Calculated properties

According to r²SCAN+rVV10, an adsorbed bismuth cluster of 6 atoms on clean TaC(100) (lowest heaped or upright form) has a r_min(Bi-Bi) within the cluster of 3.13 Å, a distance to the nearest surface C atom of 2.32 Å, a net Bader charge of the cluster of -0.09 e, a m_s of the cluster (Hirshfeld, net) of 0.0 μ_B and a metal–support adhesion energy of the whole cluster, with the free cluster held in its adsorbed shape (positive if bound) of 8.10 eV.